DFT results

[transition-state theory on ωB97M-V//r2SCAN+rVV10 with a CCSD(T) cluster correction] H-covered Si(001)-2×1, reaction AsH3(g) + H* → AsH2* + H2(g) (exchange with a surface group; the two bonds swap partners) at a surface Ge atom next to Si, 2.36 nm² cell (remark: not checked against measurements): log10 of the reaction rate per free site in s⁻¹ from the gas at 1 Torr and 400 °C = -12.3, log10 of the reaction rate per free site in s⁻¹ from the gas at 1 Torr and 600 °C = -8.7, log10 of the reaction rate per free site in s⁻¹ from the gas at 1 Torr and 800 °C = -6.4, log10 of the reaction rate per free site in s⁻¹ from the gas at 1 Torr and 1000 °C = -4.8, log10 of the rate constant in s⁻¹ from the adsorbed state at 400 °C = -4.3
[HISS] As• defect bonded to one each of Al, Ga and In near the Al2O3/In0.5Ga0.5As(001) (As-terminated) interface, 1.1 Å into the In0.5Ga0.5As from interface 1, the upper As-terminated (001) face of In0.5Ga0.5As against Al2O3, total charge 0, reaction: among the atoms of As• + H2O, a step that breaks O-H and forms As-H (remark: one path at one site in one model; may include a change elsewhere in the stack; not checked against measurements): energy change from the isolated neutral dangling bond and gaseous H2O to the initial state = -0.43 eV
[RPBE//r2SCAN+rVV10] H-adsorbed Cu(100) (θ = 11.8 H/nm², initially adsorbate-free surface), removal of one surface atom as Cu(g), 1.01 nm² surface cell (remark: not checked against measurements; an upper bound): removal energy at the easiest site found, with any ligands taken from the surface = 3.27 eV
[LAK on r2SCAN geometries] Ga2O3 in the amorphous phase, O atom (bonded to 3 Ga at 1.84 to 1.90 Å), defect-free quenched configuration #2 (remark: such values missed their lab check; a learned potential made the glass): nuclear quadrupole coupling constant C_Q of ¹⁷O = 3.93 MHz
[rev-vdW-DF2] CH3CH(CH3)CH3* dissociation to CH3C(CH3)CH3* + H* over ε-TaN(10-11) with N termination (remark: not checked against measurements): reaction energy E_rxn, non-interacting separate adsorbates = -0.55 eV
[r2SCAN+rVV10//rev-vdW-DF2] reaction 2 [AlI3]2(g) + 1/2 [ScI3]2(g) + 6 H2(g) → Al3Sc(s) + AlI3(g) + 12 HI(g) (remark: this method missed its lab check, putting depositions too far uphill): electronic energy change of the reaction, ΔE = 14.10 eV, reaction free energy ΔG(T = 200 °C, p_i = 1 bar for each gas) = 10.48 eV, reaction free energy ΔG(T = 300 °C, p_i = 1 bar for each gas) = 9.81 eV, reaction free energy ΔG(T = 400 °C, p_i = 1 bar for each gas) = 9.17 eV
[ωB97X-D3(BJ)] reactant complex of the gas-phase oxidative addition Ir(acac)(CO) + SiH2Cl2 → IrH(SiHCl2)(acac)(CO), singlet; acac: acetylacetonate: entropy change from the isolated reactants at 298 K and 1 bar = -169.9 J/(mol K), Ir–Cl bond length (additional bond between the reactants) = 2.37 angstrom, Mayer bond order of the additional Ir–Cl bond between the two reactants = 0.44, sum of Hirshfeld atomic charges Σq over the fragment from reactant 1 = -0.19 e
[rev-vdW-DF2] the reaction CH3CHO* → CH3CO* + H* on Rh(111) (remark: not checked against measurements): reaction energy E_rxn, non-interacting separate adsorbates = -0.64 eV
[ωB97X-D3(BJ)] gaseous Ir(SiH3)2Cp(CO): dipole moment = 4.69 D
[HSE06 on r2SCAN geometries] InGaZnO4 (amorphous, quench rate = 270 K/ps), O atom (bonded to 1 In, 1 Ga and 1 Zn; to 2 In, 1 Ga and 1 Zn without the defect; 3.29 Å from the defect) at an O vacancy holding two H (charge 0; as two H on metals; the missing O was bonded to 2 In and 2 Zn; nearest metals Zn at 1.8 Å, Zn at 2.0 Å, In at 2.2 Å, Ga at 3.4 Å and Ga at 3.5 Å) (remark: such values missed their lab check; a learned potential made the glass; includes a lasting rearrangement of the glass): nuclear quadrupole coupling constant C_Q of ¹⁷O = 4.60 MHz
[CCSD(T)//ωB97X-D3(BJ)] the gas-phase dissociative electron attachment e⁻ + Ge(SiH3)3 → Ge(SiH3)2 + SiH3⁻ (remark: not checked against measurements): 0 K thermochemical threshold energy = 0.99 eV
[PBEsol (partly with r2SCAN force constants) + T-matrix and Boltzmann transport] wurtzite gallium mononitride (space group No. 186), B interstitial (B_i), 1E20 defects/cc, defect charge +3, free-carrier scattering off (remark: the same calculation in r2SCAN missed its lab check on dopants that give free carriers; the defect's scattering is probably a little low; from a small supercell, whose images affect the defect strongly; rough, as an atom is too loosely held to be harmonic; the force constants are rough): κ_lat perpendicular to c at room temperature = 43.2 W/(m·K), κ_ph(300 K) along c = 49.5 W/(m·K)
[HSE06] α-aluminum(III) oxide (space group No. 167), substitutional Mn impurity at the Al site (Mn_Al), net charge: -1, number of unpaired electrons: 5: Mn–O distance to the 3 nearest O neighbors = 1.98 angstrom, harmonic manganese–oxygen stretch constant for the 3 closest oxygen atoms = 9.2 eV/Å², distance from Mn to each of its 4th through 6th closest O neighbors = 2.20 angstrom, bond-stretching force constant k between Mn and its 4th through 6th closest O atoms = 2.3 eV/Å²
[transition-state theory on optB88-vdW//r2SCAN+rVV10] Mo(110) (clean surface), reaction MoCl5 → MoCl4* + Cl* at a full inhibitor layer of trimethoxy(phenyl)silane (bound by SiPh(OMe)3 → SiC9H13O3* + ½ H2; 1.3 per nm²), less one molecule per cell,, 1.54 nm² periodic slab, gas held at 10 Pa (remark: not checked against measurements; an upper limit; with estimated vibrations): log10 of the reaction probability at 400 °C = 0.0
[r2SCAN] amorphous ternary oxide containing gallium and zinc in a mole ratio of 1 to 2, 24 Ga atoms, defect-free quenched configuration #2 (remark: not checked against measurements; a learned potential made the glass): average initial-state chemical shift in Ga 1s binding energy for the 22 sites that are 4-fold coordinated by oxygen, referenced to the mean over all gallium sites = -0.03 eV
[DD-PBE0 on HSE06 geometries] rutile tin(IV) oxide (space group No. 136), substitutional Ti impurity at the Sn site (Ti_Sn), charge +1, spin 1/2, about C2v symmetry, nucleus: Sn with 6 O at 2.06 to 2.09 Å, 4.2 Å from the atom with the most spin, mean of 4 alike: N↑ − N↓ in the atom's Voronoi cell = 0.000 electrons